Calculated properties

When a neutral copper vacancy (V_{Cu}) in breathing pyrochlore CuInCr4Se8 (Cu-rich) is calculated with r2SCAN, the formation energy before geometry optimization is 0.83 eV and the net magnetic moment change Δμ is -1 μB.